Computed values

Formula & System & Functional & Remark & Activation energy (E_a) relative to the adsorbed reactant state [eV] & Energy of the activated complex relative to the reactant in the gas phase [eV] \\
\hline
reaction Al(dmap)Cl2* → AlCl2* + dmap* on Al/Cu-terminated θ-CuAl2(101) & dmap: 1-dimethylamino-2-propoxide & optB88-vdW//rev-vdW-DF2 & the same calculation in rev-vdW-DF2 missed its lab check & 1.42 & -0.36 \\